{"compound": "non-crystalline Ti-Nb-Si-O (cation ratio Ti:Nb:Si = 43:29:28)", "method": "r2SCAN", "remark": "a learned potential made the glass", "static dielectric constant": 17.0}
{"compound": "non-crystalline S-As-Ge (32 at.% As and 10 at.% Ge, balance S)", "method": "r2SCAN", "remark": "a learned potential made the glass", "static dielectric constant": 7.84}
{"compound": "non-crystalline In-Si-O (cation ratio In:Si = 94:6)", "method": "r2SCAN", "remark": "a learned potential made the glass", "static dielectric constant": 14.8}
{"compound": "non-crystalline As-Te-Ge (37 at.% Te and 21 at.% Ge, balance As)", "method": "r2SCAN", "remark": "a learned potential made the glass", "static dielectric constant": 18.8}
{"compound": "non-crystalline Nb-Ta-Si-O (cation ratio Nb:Ta:Si = 56:34:10)", "method": "r2SCAN", "remark": "a learned potential made the glass", "static dielectric constant": 19.8}
{"compound": "non-crystalline Te-Si-S (32 at.% Si and 15 at.% S, balance Te)", "method": "r2SCAN", "remark": "a learned potential made the glass", "static dielectric constant": 9.25}
{"compound": "non-crystalline Si33.6Al5O34.3N27", "method": "r2SCAN", "remark": "a learned potential made the glass", "static dielectric constant": 6.43}
{"compound": "non-crystalline Al-Zr-O (cation ratio Al:Zr = 87:13)", "method": "r2SCAN", "remark": "a learned potential made the glass", "static dielectric constant": 10.3}